Q: What does AM05 give for a Pb-for-Al substitution (PbAl) (site 1 of 2) in monoclinic CaAl2O4 (monocalcium aluminate) (P21/m) (1/8 substitution)?
A: The total spin magnetic moment of the cell is 0.951 μ_B and the max. atomic spin moment m_s is 0.229 μ_B.

Q: What does hybrid DFT (HSE06) give for an Al-for-Zn substitution (AlZn) in rhombohedral Sr3CoZnO6 (R-3c) (1/4 substitution) (remark: doubtful)?
A: The total spin magnetic moment of the cell is 3 μ_B.

Task: estimate the DFT (PBEsol) result for the neutral As vacancy (VAs) (next to 3 Al and 1 Ga) in monoclinic Ga3Al2P2As3 (Cm) (30-atom supercell) (remark: doubtful).
Answer: total spin magnetic moment of the cell 0.087 μ_B and max. atomic spin moment m_s 0.009 μ_B

Task: estimate the PBEsol+SOC result for a Fe-for-Mn substitution (FeMn) in a sheet of MnS2 (manganese disulfide) (25% Fe-doped) (remark: doubtful: the moment doesn't fit the electron count, so bands are partly filled on this k-mesh).
Answer: total spin magnetic moment of the cell 10.36 μ_B, max. atomic spin moment m_s 2.819 μ_B and maximum magnitude of the site-projected orbital moment 0.093 μ_B

Task: estimate the DFT (LDA) result for a Hg-for-Ga substitution (HgGa) (site 2 of 6) in a sheet of Ga6Te5Se (1/18 substitution) (remark: doubtful).
Answer: total spin magnetic moment of the cell 0.000 μ_B and max. atomic spin moment m_s 0.000 μ_B

Task: estimate the DFT (r2SCAN) result for a Ta-for-Bi substitution (TaBi) in R-phase bismuth ferrite (1/8 substitution).
Answer: total spin magnetic moment of the cell 2 μ_B and max. atomic spin moment m_s 3.866 μ_B

Task: estimate the r²SCAN+rVV10 result for neutral H at an interstitial site (H_{i}) in monoclinic SrFeO2Cl (C2/m) (30-atom supercell) (remark: not the ground state).
Answer: total spin magnetic moment of the cell 29 μ_B and max. atomic spin moment m_s 3.904 μ_B

Q: What does DFT (PBEsol) give for a vanadium-for-Sn substitution in tetragonal Sr2SnO4 (strontium orthostannate) (P42/ncm) (1/4 substitution)?
A: The total spin magnetic moment of the cell is 1 μ_B and the max. atomic spin moment m_s is 0.800 μ_B.

Task: estimate the PBEsol+D3 result for In substituting for Pb in CaPbF6 (Fm-3m) (1 in 4).
Answer: total spin magnetic moment of the cell 1 μ_B and max. atomic spin moment m_s 0.107 μ_B

Task: estimate the DFT (PBEsol) result for a vanadium-for-Sn substitution in rock-salt tin telluride (1/16 substitution).
Answer: total spin magnetic moment of the cell 3 μ_B and max. atomic spin moment m_s 2.668 μ_B

Q: What does r²SCAN+D3(BJ) give for a neutral Cu-on-Se antisite (CuSe) in tetragonal Sr2Cu2SSeF2 (P4mm) (32-atom supercell) (remark: doubtful)?
A: The total spin magnetic moment of the cell is 1 μ_B.

Q: What does r²SCAN+D3(BJ) give for As substituting for Si in SiCl2 (Pnma) (1 in 8) (remark: doubtful)?
A: The total spin magnetic moment of the cell is 0.004 μ_B and the max. atomic spin moment m_s is 0.018 μ_B.

Task: estimate the r²SCAN+D3(BJ) result for a Nb-for-Y substitution (NbY) (site 1 of 2) in cubic yttrium oxide (Ia-3) (1/16 substitution).
Answer: total spin magnetic moment of the cell 2 μ_B and max. atomic spin moment m_s 1.148 μ_B

Task: estimate the DFT (PBEsol) result for a Cr-for-vanadium substitution (Cr_{V}) in monoclinic Y2VO5 (C2/c) (1/4 substitution).
Answer: total spin magnetic moment of the cell 5 μ_B and max. atomic spin moment m_s 1.555 μ_B

Q: What does DFT (PBEsol) give for the neutral O vacancy (VO) (site 1 of 3) in monoclinic KH3Cu2P2O8F2 (C2/m) (36-atom supercell)?
A: The total spin magnetic moment of the cell is 2 μ_B and the max. atomic spin moment m_s is 0.657 μ_B.

Task: estimate the DFT (PBEsol) result for a F-for-O substitution (FO) (4-fold site) in orthorhombic gadolinium chromite (1/24 substitution) (remark: not the ground state).
Answer: total spin magnetic moment of the cell 79 μ_B and max. atomic spin moment m_s 6.843 μ_B

Task: estimate the optB86b-vdW result for the neutral N vacancy (VN) (site 6 of 6) in trigonal ScAl2N3 (P3m1) (48-atom supercell) (remark: doubtful: the moment doesn't fit the electron count, so bands are partly filled on this k-mesh).
Answer: total spin magnetic moment of the cell 0.626 μ_B and max. atomic spin moment m_s 0.045 μ_B

Q: What does r²SCAN+rVV10 give for the neutral Mg vacancy (VMg) in tetragonal LiMgBN2 (I-4m2) (45-atom supercell)?
A: The total spin magnetic moment of the cell is 2 μ_B and the max. atomic spin moment m_s is 0.203 μ_B.

Task: estimate the TM result for a Hg-for-In substitution (HgIn) (site 1 of 2) in monoclinic YSc3In2N6 (C2) (25% Hg-doped).
Answer: total spin magnetic moment of the cell 0.996 μ_B and max. atomic spin moment m_s 0.133 μ_B

Q: What does DFT (r2SCAN) give for Pd substituting for Cu in CuCNS (P63mc) (1 in 8) (remark: doubtful: the moment doesn't fit the electron count, so bands are partly filled on this k-mesh)?
A: The total spin magnetic moment of the cell is 0.500 μ_B and the max. atomic spin moment m_s is 0.193 μ_B.

Task: estimate the r²SCAN+D3(BJ) result for a Fe-for-Ga substitution (FeGa) (site 3 of 3) in trigonal InGa3Al4Se8 (P3m1) (1/9 substitution).
Answer: total spin magnetic moment of the cell 3 μ_B and max. atomic spin moment m_s 3.067 μ_B

Q: What does DFT (r2SCAN) give for the neutral Ra vacancy (VRa) in cubic RaHfO3 (Pm-3m) (35-atom supercell)?
A: The total spin magnetic moment of the cell is 2 μ_B and the max. atomic spin moment m_s is 0.103 μ_B.

Task: estimate the mBEEF result for a Cu-for-Ge substitution (CuGe) in tetragonal GeS2 (germanium disulfide) (I-42d) (1/10 substitution).
Answer: total spin magnetic moment of the cell 0.999 μ_B and max. atomic spin moment m_s 0.125 μ_B

Task: estimate the GAM result for Zn substituting for Cu in CuMoO4-III (P-1) (1 in 4) (remark: not the ground state).
Answer: total spin magnetic moment of the cell 3 μ_B and max. atomic spin moment m_s 0.551 μ_B

Task: estimate the DFT (r2SCAN) result for Zr substituting for Lu (site 2 of 3) in YLuO3 (Cm) (1 in 6).
Answer: total spin magnetic moment of the cell 1 μ_B and max. atomic spin moment m_s 0.373 μ_B

Q: What does DFT (PBEsol) give for a Ge-for-Si substitution (GeSi) (next to 3 Fe and 6 Ti) in hexagonal TiFeSi (P-62m) (1/9 substitution)?
A: The total spin magnetic moment of the cell is 6.769 μ_B and the max. atomic spin moment m_s is 0.890 μ_B.

Q: What does DFT (r2SCAN) give for a Br-for-Fe substitution (BrFe) (site 1 of 2) in β-iron disilicide (4.17% Br-doped)?
A: The total spin magnetic moment of the cell is 1 μ_B and the max. atomic spin moment m_s is 0.262 μ_B.

Q: What does SOGGA give for neutral H at an interstitial site (H_{i}) in tetragonal K2Ca2PAs (P4mm) (24-atom supercell)?
A: The total spin magnetic moment of the cell is 1 μ_B and the max. atomic spin moment m_s is 0.118 μ_B.

Task: estimate the HISS result for a Pr-for-Ce substitution (PrCe) in orthorhombic CsCeCuS3 (Cmcm) (1/6 substitution).
Answer: total spin magnetic moment of the cell 1 μ_B and max. atomic spin moment m_s 1.793 μ_B

Task: estimate the DFT (LDA) result for an In-for-Ge substitution (InGe) in monoclinic KGeCl3 (potassium germanium chloride) (P21/m) (1/6 substitution).
Answer: total spin magnetic moment of the cell 1 μ_B and max. atomic spin moment m_s 0.596 μ_B

Task: estimate the r²SCAN+rVV10 result for a Ta-for-W substitution (TaW) in orthorhombic K3HWOS4 (Pmn21) (1/4 substitution).
Answer: total spin magnetic moment of the cell 1 μ_B and max. atomic spin moment m_s 0.203 μ_B

Q: What does DFT (r2SCAN) give for a Cd-for-W substitution (CdW) in monoclinic BaWO4 (barium tungstate) (C2/c) (1/4 substitution)?
A: The total spin magnetic moment of the cell is 4 μ_B and the max. atomic spin moment m_s is 0.760 μ_B.